{"formula": "bare molybdenum(110) versus amorphous SiO2, OH coverage 4.1 nm⁻²", "case": "initial uptake of bis(acetylacetonato)dicarbonylruthenium with no inhibitor, precursor partial pressure 10 Pa", "xc": "transition-state theory on rev-vdW-DF2//r2SCAN+rVV10 (no better than guessing on published processes)", "remark": "this method missed its lab check on sticking probabilities; first steps on ideal surfaces, not a film's selectivity; one patch of a glass that a learned potential made; the slab has a lower form; this approach missed its lab check on selectivity; uptake on Mo(110) may be too high; uptake on SiO2 is rough", "log10 of the uptake rate on Mo(110) over that on SiO2 (250 °C)": 11.5, "log10 of the uptake rate on Mo(110) over that on SiO2 (350 °C)": 10.0}